DFT results

Compound & Space group & Case & Functional & Remark & Result \\
\hline
NaPd$_{3}$Si$_{2}$ & Imm2, orthorhombic & neutral Na vacancy (VNa) (site 1 of 2), 36-atom host supercell & DFT-PBEsol & - & N(E) within ~0.4 eV of E$_{F}$ 0.251 states/eV per atom \\
Au$_{4}$Cu & I4/mmm, tetragonal & - & DFT-r2SCAN & doubtful: the k-mesh, or the interpolation on it, may be too coarse & N(E) within ~0.4 eV of E$_{F}$ 0.249 states/eV per atom \\
Ca$_{6}$NiAs$_{2}$ & P-62m, hexagonal & neutral Ni on the As site (NiAs), 27-atom host supercell & DFT-HSE06 & - & N(E) within ~0.4 eV of E$_{F}$ 0.387 states/eV per atom \\
Co4NiCu & P3m1 & Fe substituting for Co (site 4 of 8), 12.5% Fe & HISS & doubtful: the cell isn't fully relaxed & N(E) within ~0.4 eV of E$_{F}$ 0.277 states/eV per atom; spin polarization around the Fermi energy -20.68 %; total spin magnetic moment of the cell 18.55 Bohr magnetons; max. atomic spin moment m$_{s}$ 3.199 Bohr magnetons \\